Calculated properties

| Crystal | Space group | Case | Method | Remark | Result |
|---|---|---|---|---|---|
| monoclinic HfO2(001) with 7.6 bridging OH nm⁻² | - | etch step *Hf + *OH + HF(g) + NH3(g) → *Hf-F + H2O(g) + NH3(g) (HF turning OH into H2O, with NH3 as the proton's relay), 1.06 nm² surface cell | RPBE//r2SCAN+rVV10 | not checked against measurements; a barrierless path may exist; a higher saddle may lie on the way; the product is barely a minimum; the saddle covers only a later part of the step; the saddle covers only part of the step | reverse activation barrier relative to the adsorbed products 0.05 eV |
| Al3Sc | Pm-3m | solute Bi atoms, chemical potentials bounded by the elemental phases or spontaneous vacancy formation, competing compounds not considered | optB86b-vdW on r2SCAN geometries | the same calculation in r2SCAN missed its lab check | Q (V_Al mechanism, equilibrium, Al-rich, from the most stable site) 1.98 eV; Q (V_Al mechanism, equilibrium, Sc-rich, from the most stable site) 1.34 eV |
| TiN(100) slab, bare before N was replaced by 3 F at 1.4 per nm² | - | recoil ejection of Ti from the surface, Ti given 9.235 eV along the outward surface normal, 4 Ti-N and 1 Ti-F bonds to the rest of the surface, Δz = 2.04 Å below the highest atom, 0.71 nm² cell, 0 K, single run | r2SCAN molecular dynamics | - | elevation of Ti relative to its starting height at an elapsed time of 8.86 fs 0.53 angstrom; elevation of Ti relative to its starting height at an elapsed time of 18.52 fs 1.06 angstrom; elevation of Ti relative to its starting height at an elapsed time of 27.3 fs 1.51 angstrom; elevation of Ti relative to its starting height at an elapsed time of 39.45 fs 2.04 angstrom; elevation of Ti relative to its starting height at an elapsed time of 54.19 fs 2.57 angstrom; elevation of Ti relative to its starting height at an elapsed time of 68.17 fs 3.00 angstrom |
| zinc-blende GaAs | - | nearest-neighbor V(As)–Be(Ga) pair, charge +2, atom: As with 1 Be at 2.21 Å and 3 Ga at 2.45 to 2.47 Å, 2.2 Å from the defect | PBEsol ΔSCF on r2SCAN geometries | such values missed their lab check; one k-point can split like atoms by about 0.3 eV | change in arsenic 3d binding energy from its perfect-crystal value 0.25 eV |
| hydroxylated α-Al2O3(0001) with a bridging OH density of 15.3 nm⁻² | - | band of the O-H stretch of OH bonded to two Al (the higher in wavenumber of 2 such; 2 modes per cell) at the reacting site before the step O-H* + RuCp2 → O-Ru(C5H5)* + CpH, cell area 1.4 nm² | rev-vdW-DF2 | such values missed their lab check in r2SCAN+rVV10 | harmonic vibrational frequency (intensity-weighted average) 3732 1/cm |
| zinc-blende SiGe | F-43m | interstitial Co, an ordered alloy, charge +1, spin 1, about Td symmetry, nucleus: Si with 4 Ge at 2.40 to 2.44 Å and 1 Co at 2.45 Å, 2.45 Å from the atom with the most spin, mean of 4 alike | r2SCAN on HSE06 geometries | - | net unpaired spin inside the atomic Voronoi polyhedron 0.034 electrons |
| a-InGaZnO (In:Ga:Zn = 3:1:1) | - | O atom (bonded to 3 In and 1 Ga; 2.72 Å from the defect) at an O vacancy holding two H (charge 0; as two H on metals; the missing O was bonded to 4 In; nearest metals In at 2.1 Å, In at 2.2 Å, In at 2.4 Å, In at 2.6 Å and In at 3.8 Å) | DFT-r2SCAN | not checked against measurements; a learned potential made the glass; the structure isn't a minimum in HSE06; with the core hole its sign may differ | initial-state oxygen 1s core-electron binding energy minus its mean value in the film without defects -0.06 eV; initial-state ΔBE(O 1s) vs. the same atom without the defect -0.21 eV |
| gas-phase formation of Ga(C2H5)(OH)2 and C2H6 from Ga(C2H5)2(OH) and H2O by protonolysis | - | - | CCSD(T)//ωB97X-D3(BJ) | - | ΔrH(298 K) -80.1 kJ mol⁻¹ |
| WS2 | - | S primary knock-on atom (PKA), 2H phase, one run with a 9.09 eV PKA bonded to 3 W atoms, 150-atom cell at 0 K, r2SCAN+rVV10 lattice constants, PKA launched ~3° off [000-1] and 128° from the vector to a bonded neighbour, aimed 0.2 Å wide of the W atom 4.7 Å in front | PBEsol on r2SCAN geometries | not checked against measurements | excess potential energy ΔE_pot over the pristine lattice at the trajectory's highest-energy snapshot 8.03 eV |
| gaseous Sn(OEt) | - | name: ethoxotin | binary-encounter-Bethe (BEB) theory on G0W0 levels//ωB97X-D3(BJ) | this method missed its lab check | maximum total EI cross section 12.4 Å² |
| non-crystalline In-Ga oxide of metal composition In:Ga = 1:5 | - | O atom (neighbours Ga at 1.86 Å (which has 4 O), Ga at 1.91 Å (5 O), In at 2.14 Å (6 O); 3.73 Å from the defect) at an O vacancy (charge +2; the missing O was bonded to 1 In and 2 Ga; nearest metals Ga at 2.5 Å, In at 2.7 Å, In at 3.4 Å, Ga at 3.6 Å and Ga at 3.7 Å), 1 eV broadening, energies calibrated against the measured ZnO peak | LAK with a full core hole on r2SCAN geometries | such values missed their lab check; a learned potential made the glass; includes a lasting rearrangement of the glass | onset energy of the oxygen K-edge NEXAFS spectrum at the 0.25 Mb level 532.10 eV; centroid energy of the O K-edge absorption spectrum between 528 and 548 eV 538.67 eV; photon energy of the 1st of 3 absorption maxima at the oxygen K edge 533.7 eV; position of the 2nd of 3 oxygen K-edge absorption peaks 536.2 eV; position of the 3rd of 3 oxygen K-edge X-ray absorption peaks 539.2 eV |
| α-Ga2O3 (R-3c) doped with F on 1.04% of the O sites (6.5×10²⁰ cm⁻³) | - | periodically doped with neutral impurities, r2SCAN cell parameters from before doping, excluding SOC | LAK on r2SCAN geometries | not checked against measurements | rigid-band EF − E_CBM of the pure host at equal electron concentration 0.864 eV; rigid-band density of states at the Fermi level of the undoped host at the same electron concentration 1.3e+21 per eV per cm³ |
| MoN | Pnma | Cr(Mo) | DFT-r2SCAN | not checked against measurements; the perfect host can distort, which makes this less sure | solution energy of Cr relative to bulk Cr and bulk Mo 0.01 eV |
| (La, Na) co-doped BaZrO3 perovskite (1 La and 1 Na on Ba sites per 8 f.u.) | - | space group P-4m2, lowest-energy configuration sampled, fully relaxed at zero pressure | DFT-PBEsol | not checked against measurements | calculated electronic band gap 3.41 eV |
| β-Si3N4(0001) surface terminated with 6.0 NH2 and 6.0 NH per nm² | - | band of the Si-N stretch of NH2 bonded to Si (mixed with the motion of the slab's own bonds; the higher in wavenumber of 2 such; 3 modes per cell) at the reacting site after the step Ru(dmbd)(CO)3 → Ru(dmbd)(CO)2* + CO (dmbd = 2,3-dimethylbutadiene), cell area 1.5 nm² | rev-vdW-DF2 | the product may have lower forms | avg. bond length (stretching bonds) 1.723 angstrom |
| O interstitial near where SiO2 meets the (1-100) face of GaN | - | amorphous SiO2 layer, 0.5 Å away from interface 1, bonded to 2 silicon atom(s) when the charge is 0 and 2 when it is -2 | DFT-HSE06 | one site in one model; the defect moves or rebonds away from this site | M_tot (spin) for charge state -2 0.00 Bohr magnetons; d_min of the O atom (bond to Si, q = -2) 1.609 angstrom; IAO charge of the O atom, charge state -2 -0.90 e |
| diamond cubic Si | Fd-3m | Sr on Si's site, charge +1, 1 unpaired electron, Sr relaxed off the site | DFT-PBEsol | rough, as its spin state depends on the k-points; rough, as an atom is too loosely held to be harmonic; rough, as it relaxed to another structure than r2SCAN's; that move may be an artifact of one k-point; sensitive to a small gap between the defect's levels | on-site force constant of Sr along the softest direction 2.3 eV/Å²; on-site IFC of Sr (intermediate axis) 3.7 eV/Å²; Sr self-force constant along the stiffest principal axis 7.8 eV/Å² |
| bare ruthenium (0001) substrate | - | band of the skeletal bend at N bonded to two C and two Ru (mixed with the antisymmetric Ru-N stretch of N bonded to two C and two Ru; skeletal bend at Ru bonded to N and 9 Ru; the lower in wavenumber of 2 such; one mode per cell) at the reacting site before the step SiMe3* → SiMe2* + Me* (earlier: SiMe3(NMe2) dissociates at its bond to NMe2), cell area 1.0 nm² | rev-vdW-DF2 | not checked against measurements | infrared intensity I⊥ (per cell, field perpendicular to the surface plane) 0.0 km/mol |
| HCOOH* → COOH* + H* on Ir(211) precovered with 9.1 CO/nm² | - | surface cell area 1.09 nm² | optB88-vdW//rev-vdW-DF2 | the same calculation in rev-vdW-DF2 missed its lab check on clean surfaces' barriers; the clean surface's value is doubtful | change in apparent activation energy relative to the clean surface, both measured from the gas phase 1.09 eV |
| O vacancy near the interface of orthorhombic HfO2(100) on amorphous SiO2 | - | at a depth of 0.7 Å in orthorhombic HfO2, measured from interface 1 | TASK | one site in one model; a metastable level in HSE06; the defect moves or rebonds away from this site; the same calculation in HSE06 missed its lab check | ε(+2/+1) above the valence band of orthorhombic-phase HfO2 5.62 eV |
| one Ca atom on unsupported monolayer 1H-MoS2 with a 21.8° tilt boundary of pentagon-heptagon pairs, Mo-Mo bonded | - | - | r2SCAN+rVV10 | this method missed its lab check | Eb at the lowest-energy site, relative to the free atom (positive = bound) 4.96 eV; ΔE at the most stable site vs. bulk Ca -2.73 eV; energy relative to an adatom on the pristine sheet at its deepest site -3.20 eV |
| homogeneous gas-phase reaction of the Nb(N(CH3)2)5 precursor with Si2H6 (silylated product Nb(N(CH3)2)4(SiH3), byproduct SiH3N(CH3)2) | - | - | transition-state theory with Eckart tunneling on PW6B95-D3(BJ)//ωB97X-D3(BJ) | not checked against measurements | log₁₀ of the second-order rate constant (cm³ molecule⁻¹ s⁻¹) in the infinite-pressure limit at 100 °C -29.4; log₁₀ of the second-order rate constant (cm³ molecule⁻¹ s⁻¹) in the infinite-pressure limit at 200 °C -26.8; log₁₀ of the second-order rate constant (cm³ molecule⁻¹ s⁻¹) in the infinite-pressure limit at 300 °C -25.0; log₁₀ of the second-order rate constant (cm³ molecule⁻¹ s⁻¹) in the infinite-pressure limit at 400 °C -23.8 |
| α-cristobalite SiO2(101) slab bearing 4.9 single silanols (≡Si-OH) per square nanometer of surface | - | band of the bend of OH bonded to Si and Zn (one mode per cell) at the reacting site before the step Zn-O-H* + HfCl4 → Zn-O-HfCl3* + HCl (earlier: ZnMe2 binds at O-H and loses Me as CH4, then H2O replaces the grafted group's Me with OH, releasing CH4), cell area 1.6 nm² | r2SCAN+rVV10 | such values missed their lab check in r2SCAN+rVV10 | wave number (harmonic) 1010 1/cm; harmonic wavenumber with deuterium substituted for hydrogen 784 1/cm |
| F diffusion along the coincidence interface of Rh(111) with N-terminated WC-type TaN(0001) | - | matched at 16:13 surface cells, rotated by 13.9°, TaN strained by 1.5% and 1.5% | RPBE | the same calculation in r2SCAN missed its lab check; an idealized interface | activation energy for diffusion along [-101] (including any defect formation energy) 1.70 eV; activation energy for diffusion along [1-21] (including any defect formation energy) 1.70 eV |